DFT results

face-centered cubic Pd
functional: DFT-PBE
Pd spin moment: 0.00 μB